Computed values

CrVO4-type VInO₄; SCAN; modulus of elasticity in shear (isotropic): 45.3 GPa; aggregate Young's modulus: 116 GPa; orientation-averaged Poisson's ratio: 0.282; stiffness matrix element C11: 218 GPa; stiffness matrix element C12: 72.2 GPa; stiffness matrix element C13: 78.9 GPa